Calculated properties

We ran HSE06 on Ba2IrCu intermetallic (R3m, rhombohedral) ((0001) biaxial strain, ε = -0.75%) (remark: doubtful) and found that its mean Fermi speed is 3.180 10⁵ m/s.

We ran r2SCAN on lanthanum gallium antimonide (LaGa2Sb) (P4/mmm, tetragonal) (remark: doubtful) and found that its mean Fermi speed is 6.289 10⁵ m/s.

When ZrAuLi (I4mm) (on the lattice of ZrAuCu) is calculated with r2SCAN, the mean Fermi speed is 2.042 10⁵ m/s.

When manganese cobalt germanide (Mn2CoGe) (F-43m, cubic) ((001) biaxial strain, ε = -3%) is calculated with r2SCAN (remark: doubtful: the run may have ended in a false, metastable or unconverged electronic or spin state), the mean Fermi speed is 4.190 10⁵ m/s and the maximum atom-resolved spin moment is 3.796 μ_B.

We ran r2SCAN on L12 Pt3Ag (uniaxial strain ∥ [001]: -0.8%) and found that its mean Fermi speed is 4.389 10⁵ m/s, its ΔE vs. the undeformed cell is 0.381 meV per atom and its uniaxial stress σ (positive in tension) is -0.911 GPa.

When MgAu2Ga intermetallic (P4/mmm, tetragonal) is calculated with TM (remark: doubtful), the mean Fermi speed is 11.61 10⁵ m/s.

When Ca2PtPd intermetallic (Fm-3m, cubic) is calculated with HSE06 (remark: doubtful), the mean Fermi speed is 6.587 10⁵ m/s.

When CaLa2Zn (P4/mmm) (-1.6% biaxial strain in the (100) plane) is calculated with PBEsol (remark: doubtful), the mean Fermi speed is 2.444 10⁵ m/s.